## TiNbCo2Pt2Al2 in Pmmm, 2 + 2 superlattice
DFT (r2SCAN) results
remark: doubtful: the average over energy may be far from the value at the Fermi level itself, and can even change the other way
DOS within ~0.4 eV of EF: 0.874 states/eV per atom

## PtIrCo in P3m1
DFT (LDA) results
remark: not the ground state
DOS within ~0.4 eV of EF: 1.358 states/eV per atom
degree of spin polarisation around EF: -8.39 %
largest local magnetic moment (spin contribution): 1.336 μB

## Ni2Pt2GeSi3 in Pm, 2 + 2 superlattice
DFT (r2SCAN) results
DOS within ~0.4 eV of EF: 0.263 states/eV per atom

## TiTaRu2 in P4/mmm
DFT-PBE results
remark: doubtful
DOS within ~0.4 eV of EF: 0.724 states/eV per atom

## CeLaTa2SeS in P4mm, 1 + 1 superlattice
DFT (LDA) results
DOS within ~0.4 eV of EF: 1.441 states/eV per atom

## Ru2ZnSn in P4/mmm
optB88-vdW results
DOS within ~0.4 eV of EF: 1.056 states/eV per atom

## FeMnB2 in Pmn2_1
RPBE results
DOS within ~0.4 eV of EF: 0.563 states/eV per atom
degree of spin polarisation around EF: -41.40 %
largest local magnetic moment (spin contribution): 1.773 μB

## TaNbCTe in Imm2
rVV10 results
remark: doubtful: the average over energy may be far from the value at the Fermi level itself, and can even change the other way
DOS within ~0.4 eV of EF: 0.404 states/eV per atom

## Pb2Si2CGe3 in Pmm2
DFT (r2SCAN) results
DOS within ~0.4 eV of EF: 0.276 states/eV per atom

## Pd2GeSi in Pmc2_1
DFT (r2SCAN) results
DOS within ~0.4 eV of EF: 0.251 states/eV per atom

## TaAsP in P4/mmm, 1 + 1 superlattice
DFT-PBE results
DOS within ~0.4 eV of EF: 0.435 states/eV per atom

## Ba2TaSnO6 in Fm-3m, 1 + 1 superlattice
DFT-PBE results
DOS within ~0.4 eV of EF: 0.174 states/eV per atom

## NbSiC2 in P6_3mc
WC results
DOS within ~0.4 eV of EF: 0.399 states/eV per atom

## HfTiCN in C2/m, 1 + 1 superlattice
DFT-PBE results
DOS within ~0.4 eV of EF: 0.304 states/eV per atom

## TiWCo4Al2 in P4/mmm, 1 + 1 superlattice
rSCAN results
DOS within ~0.4 eV of EF: 0.395 states/eV per atom
degree of spin polarisation around EF: 82.54 %
largest local magnetic moment (spin contribution): 1.156 μB

## WSiGe in Cmmm, 1 + 1 superlattice
DFT-PBEsol results
DOS within ~0.4 eV of EF: 0.192 states/eV per atom